Calculated properties

The (11-20) surface of wurtzite AlP (P6<sub>3</sub>mc) (11.7 Å thick film) was studied in HSE06@PBE, where its valence band maximum below the vacuum level equals 6.23 eV.

Within DFT (PBEsol), the (110) surface of diamond (C) (slab thickness 18.9 Å, H-passivated) is found to have a valence band maximum below the vacuum level of 2.95 eV.

Within HSE06@PBE, the (11-20) surface of Cs2O (R-3m) (4.2 Å film) is found to have a valence band maximum below the vacuum level of 3.14 eV.

A sheet of AlB3N2P2 (Cm) (1 layer) was studied in PBEsol+D3, where its valence band maximum below the vacuum level equals 5.35 eV.

The (010) surface of ordered GeS<sub>0.5</sub>Te<sub>0.5</sub> (Cm) (8.1 Å thick film) was studied in DFT (PBEsol), where its valence band maximum below the vacuum level equals 4.92 eV.

Within DFT (PBEsol), the (100) surface of GaPO<sub>4</sub> (I-4) (7.4 Å thick film) is found to have a valence band maximum below the vacuum level of 8.58 eV.

Within DFT (PBE), the (10-10) surface of Mg<sub>3</sub>SeTe<sub>2</sub> (P6<sub>3</sub>mc) (11.7 Å thick film) is found to have a valence band maximum below the vacuum level of 5.67 eV.

Experimentally, NaCl (Fm-3m) has an ionisation energy of 9 eV. The (001) surface of rock-salt NaCl (Fm-3m) (8.4 Å film) was studied in PBE0@PBE, where its valence band maximum below the vacuum level equals 8.12 eV.

A film, in (101) orientation, of PtS (approximately 9 Å thick, with O on the outermost S sites) was studied in DFT (PBEsol), where its valence band maximum below the vacuum level equals 5.32 eV.

A 2D form of MoSe<sub>2</sub> was studied in HSE03, where its valence band maximum below the vacuum level equals 5.64 eV.

A (100) film of YPO4 (about 10 Å thick) was studied in WC, where its valence band maximum below the vacuum level equals 7.28 eV.

Within PW91, the (010) surface of BaSe<sub>2</sub> (C2/c) (12.0 Å thick film) is found to have a valence band maximum below the vacuum level of 4.05 eV.